Simulation summary

## CaGa2Se4 [I422], Ga on Ca's site
r²SCAN+rVV10 with HSE06 band edges results
unpaired electrons (charge +1): 0.00
unpaired electrons (charge 0): 1
unpaired electrons (charge -1): 0.00

## tetragonal scheelite BiVO4 [I41/a], N on O's site
r²SCAN with HSE06 band edges results
unpaired electrons (charge +3): 0.00
unpaired electrons (charge +2): 1
unpaired electrons (charge +1): 0.00
unpaired electrons (charge -1): 0.00

## beta-La2WO6 [P212121], W-on-La antisite defect, site 4a at 0.07 0.08 0.92
r²SCAN with HSE06 band edges results
remark: further charges may be stable
unpaired electrons (charge +3): 0.00
unpaired electrons (charge +1): 2
unpaired electrons (charge 0): 1
unpaired electrons (charge -2): 1
unpaired electrons (charge -3): 0.00

## ZnInGaO4 [R3m], Pt on In's site
r²SCAN with HSE06 band edges results
remark: further charges may be stable
unpaired electrons (charge +1): 0.00
unpaired electrons (charge 0): 1

## Rb3PdH5 [P4/mbm], Cu interstitial
r²SCAN with HSE06 band edges results
unpaired electrons (charge +3): 0.00
unpaired electrons (charge +2): 1
unpaired electrons (charge +1): 0.00
unpaired electrons (charge 0): 1
unpaired electrons (charge -1): 0.00

## triclinic silver dimolybdate, Cl replacing O, site 2i at 0.17 0.05 0.67
r²SCAN with HSE06 band edges results
unpaired electrons (charge +1): 0.00
unpaired electrons (charge 0): 1

## ordered Ga0.25Al0.75N [Pm], Ga vacancy defect
r²SCAN with HSE06 band edges results
remark: further charges may be stable
unpaired electrons (charge +3): 0.00
unpaired electrons (charge +1): 4
unpaired electrons (charge 0): 3
unpaired electrons (charge -1): 2
unpaired electrons (charge -2): 1
unpaired electrons (charge -3): 0.00

## w-indium nitride, Zn replacing In
r²SCAN with HSE06 band edges results
unpaired electrons (charge 0): 1
unpaired electrons (charge -1): 0.00

## Cu6NbVTe8 [P-42m], N on Te's site, site 4n at 0.25 0.25 0.37
r²SCAN+rVV10 with HSE06 band edges results
unpaired electrons (charge 0): 1
unpaired electrons (charge -1): 0.00

## Ba3As14 [P21/c], S replacing As, site 4e at 0.39 0.56 0.82
r²SCAN+rVV10 with HSE06 band edges results
unpaired electrons (charge +1): 0.00
unpaired electrons (charge 0): 1
unpaired electrons (charge -1): 0.00

## ordered Hf0.875Zr0.125O2 [P-1], Al replacing Hf, site 2i at 0.33 0.09 0.97
r²SCAN with HSE06 band edges results
unpaired electrons (charge +2): 1
unpaired electrons (charge +1): 0.00
unpaired electrons (charge 0): 1
unpaired electrons (charge -1): 0.00

## ordered MoSe0.5S1.5 [P3m1], Re replacing Mo, site 1b at 1/3 2/3 0.49
r²SCAN+rVV10 with HSE06 band edges results
remark: further charges may be stable
unpaired electrons (charge +1): 0.00
unpaired electrons (charge 0): 1

## Sr3WN4 [Pmn21], Ce replacing Sr, site 4b at 0.24 0.33 0.5
r²SCAN with HSE06 band edges results
remark: further charges may be stable
unpaired electrons (charge +2): 0.00
unpaired electrons (charge +1): 1
unpaired electrons (charge 0): 2

## ordered Sc0.125Ga0.875N [Cm], Mg replacing Ga, site 4b at 0.25 0.25 0.5
r²SCAN with HSE06 band edges results
remark: further charges may be stable
unpaired electrons (charge 0): 1
unpaired electrons (charge -1): 0.00

## Ga2AlN3 [Imm2], N-on-Ga antisite defect
r²SCAN with HSE06 band edges results
unpaired electrons (charge +2): 0.00
unpaired electrons (charge +1): 1
unpaired electrons (charge 0): 0.00
unpaired electrons (charge -1): 1
unpaired electrons (charge -2): 0.00

## columbite-type zinc metavanadate, F replacing O, site 8d at 0.25 0.36 0.4
r²SCAN with HSE06 band edges results
remark: further charges may be stable
unpaired electrons (charge +1): 0.00
unpaired electrons (charge 0): 1

## chalcopyrite CuGaS2 [I-42d], N on S's site
r²SCAN with HSE06 band edges results
remark: further charges may be stable
unpaired electrons (charge 0): 1
unpaired electrons (charge -1): 0.00

## Bi2W2O9 [Pbcn], N on O's site, site 8d at 0.09 0.47 0.99
r²SCAN with HSE06 band edges results
unpaired electrons (charge +3): 0.00
unpaired electrons (charge +2): 1
unpaired electrons (charge +1): 0.00
unpaired electrons (charge -1): 0.00

## SrSiN2 [P21/c], Si interstitial
r²SCAN with HSE06 band edges results
remark: further charges may be stable
unpaired electrons (charge +4): 0.00
unpaired electrons (charge +2): 0.00
unpaired electrons (charge +1): 1
unpaired electrons (charge 0): 0.00

## AgGaSiS4 [I-4], Sn replacing Ga
r²SCAN with HSE06 band edges results
unpaired electrons (charge +1): 0.00
unpaired electrons (charge 0): 1
unpaired electrons (charge -1): 0.00

## 2H-YCuO2, O vacancy defect
r²SCAN with HSE06 band edges results
remark: further charges may be stable
unpaired electrons (charge +2): 0.00
unpaired electrons (charge +1): 1
unpaired electrons (charge 0): 0.00

## W2MoSe6 [P-6m2], Re replacing Mo
r²SCAN+rVV10 with HSE06 band edges results
unpaired electrons (charge +1): 0.00
unpaired electrons (charge 0): 1

## V2O5 (vanadium pentoxide) [Cc], F replacing O, site 4a at 0.39 0.24 0.61
r²SCAN with HSE06 band edges results
remark: further charges may be stable
unpaired electrons (charge +1): 0.00
unpaired electrons (charge 0): 1

## MgHf2O5 [Cmcm], Mg vacancy defect
r²SCAN with HSE06 band edges results
unpaired electrons (charge +3): 1
unpaired electrons (charge +2): 0.00
unpaired electrons (charge +1): 1
unpaired electrons (charge 0): 0.00
unpaired electrons (charge -1): 1
unpaired electrons (charge -2): 0.00

## SrLaAsSe [R3m], La vacancy defect
r²SCAN+rVV10 with HSE06 band edges results
unpaired electrons (charge +3): 0.00
unpaired electrons (charge +2): 1
unpaired electrons (charge +1): 0.00
unpaired electrons (charge -3): 0.00

## Ca2Ge3O8 [C2/m], La replacing Ca
r²SCAN with HSE06 band edges results
unpaired electrons (charge +1): 0.00
unpaired electrons (charge 0): 1
unpaired electrons (charge -1): 0.00

## Li2Mg2(SO4)3 [Pbcn], F replacing O, site 8d at 0.06 0.45 0.64
r²SCAN with HSE06 band edges results
unpaired electrons (charge +1): 0.00
unpaired electrons (charge 0): 1
unpaired electrons (charge -1): 0.00

## Pb2(SO4)F2 (lead fluoride sulfate) [C2/c], La replacing Pb
r²SCAN with HSE06 band edges results
remark: further charges may be stable
unpaired electrons (charge +1): 0.00
unpaired electrons (charge 0): 1

## X2 phase yttrium orthosilicate, Al replacing Si
r²SCAN with HSE06 band edges results
unpaired electrons (charge +2): 1
unpaired electrons (charge +1): 0.00
unpaired electrons (charge 0): 1
unpaired electrons (charge -1): 0.00

## CuPt-ordered In0.5Ga0.5P [R3m], Cr replacing Ga
r²SCAN with HSE06 band edges results
unpaired electrons (charge +1): 2
unpaired electrons (charge 0): 3
unpaired electrons (charge -1): 4

## AgCuAl2Te4 [I-4], Mn on Cu's site
r²SCAN+rVV10 with HSE06 band edges results
unpaired electrons (charge +1): 5
unpaired electrons (charge 0): 4

## Ge4Se9 [Pca21], Cl replacing Se, site 4a at 0.15 0.34 0.48
r²SCAN+rVV10 with HSE06 band edges results
unpaired electrons (charge +1): 0.00
unpaired electrons (charge 0): 1
unpaired electrons (charge -1): 0.00